Within DFT-LDA, BIn2LaNi2 (P4/mmm) is found to have a mean density of states in a window of roughly ±0.2 eV centred on EF of 0.674 states/eV per atom.

Within HSE06 hybrid DFT, LaCo2Ga (R-3m) is found to have an elastic tensor component C13 of 24.49 GPa, an elastic tensor component C33 of 125.7 GPa, an elastic tensor component C44 of 12.45 GPa, a highest spin magnetic moment among all atomic sites of 2.017 μB, a Poisson's ratio νH in the Hill approximation of 0.300 and a speed of sound (longitudinal, polycrystalline) of 4.160 km/s.